1. HfZrIn2 in P21/m: LDA (remark: doubtful: it includes the strain energy of another functional's geometry) E_form -0.20 eV per atom
2. RhCo in C2/m: LDA (remark: doubtful: it includes the strain energy of another functional's geometry) E_form 0.07 eV per atom
3. NbW2SiGe5 in Cm: LDA (remark: doubtful: it includes the strain energy of another functional's geometry) E_form -0.19 eV per atom
4. MoSeTe in P63mc, sheet, 1 layer: PET-OMAD-S+D3(BJ) (machine-learned potential) E_form -0.26 eV per atom
5. CdMgAlGa3O8 in R3m: SevenNet-0 (machine-learned potential) E_form -2.11 eV per atom
6. Sc2InAl2N5 in C2/m: SevenNet-l3i5 (machine-learned potential) E_form -1.10 eV per atom
7. InAl3N2P2 in Pm: r2SCAN (remark: doubtful: it includes the strain energy of another functional's geometry) E_form -0.70 eV per atom
8. WHf3Se8 in Pmm2: rev-vdW-DF2 E_form -0.97 eV per atom
9. Sc2GaBAl4N8 in I-4m2: revPBE (remark: doubtful: it includes the strain energy of another functional's geometry) E_form -0.86 eV per atom
10. HfNbSe4 in P2/m, 2D sheet, 1-layer-thick film: PBE+D3(BJ) E_form -0.92 eV per atom
11. CaAl2Si2 in P-3m1: PBEsol E_form -0.31 eV per atom
12. BiSbTe3 in R3m: PBEsol (remark: doubtful: it includes the strain energy of another functional's geometry) E_form -0.16 eV per atom
13. TiSiN2S in Cm: PBE E_form -1.04 eV per atom
14. Mn2FeCoNi12 in I4/mmm: PBE+rVV10L (remark: doubtful: it includes the strain energy of another functional's geometry) E_form -0.06 eV per atom
15. GaAlO3 in Cm: LDA E_form -2.83 eV per atom
16. TiTaO4 in I-4m2: PBE E_form -2.82 eV per atom